Simulation summary

compound, system, theory, remark, result
hydroxylated (101) face of α-cristobalite SiO2 with 4.9 OH nm⁻² present as single silanols, "band of the Si-O stretch of OH bonded to Si (mixed with the bend of OH bonded to Si; motion of the slab's own bonds; the lower in wavenumber of 2 such; 2 modes per cell) at the reacting site before the step O-MoCl4* + BEt3 → O-MoEtCl3* + BEt2Cl (earlier: MoCl5 binds at O-H and loses Cl as HCl), lateral cell size 1.6 nm²", rev-vdW-DF2, not checked against measurements, "infrared intensity I⊥ (per cell, field perpendicular to the surface plane) 18 km/mol"
WCl5 adsorbed on the bare (100) facet of Cu, associative (non-dissociative) adsorption at 0.99 nm⁻², r²SCAN+rVV10, -, "Bader charge on the adsorbate (net, positive for electron loss) -1.12 e; adsorbate-induced work-function shift, Δφ 0.98 eV; absolute net spin population of the adsorbate from Hirshfeld analysis 2.23 μ_B"